Calculated properties

| formula | case | method | remark | ⁶⁹Ga isotropic hyperfine coupling [MHz] | Ga-69 dipolar hyperfine constant A<sub>dip</sub> (A∥ = A<sub>iso</sub> + 2A_dip) [MHz] |
|---|---|---|---|---|---|
| gallium(III) nitride | scandium–manganese complex (Sc<sub>Ga</sub>–Mn<sub>Ga</sub>), charge +2, spin 1, about Cs symmetry, nucleus: Ga with 4 N at 1.92 to 2.04 Å, 3.21 Å from the atom with the most spin, mean of 2 alike | r2SCAN on HSE06 geometries | the isotropic part lacks core polarization; in a test radical the isotropic part was over 25% off the all-electron value | 26.4 | 2.10 |